Simulation summary

We ran AM05 on monoclinic Mg₄SSeTe₂ [Pm] and found that its E_f is -1.0 eV atom⁻¹. We ran DFT-PBE on trigonal Br₉Cs₂RbSn₃ [P3̄m1] and found that its E_f is -1.3 eV atom⁻¹.